Computed values

1. Ca₄Tc₅O₂₀ [I4₁/a]: r2SCAN meta-GGA volume 15.4 Å³/atom
2. K₂AlNbO₅ [Ima2], nonmagnetic calculation: r2SCAN meta-GGA volume 13.8 Å³/atom
3. NiTh₂O₄ [P-3m1]: r2SCAN meta-GGA volume 14.3 Å³/atom
4. CsBa₃(CN₂)(N₃)F₄ [Cmme]: r²SCAN+rVV10 volume 18.8 Å³/atom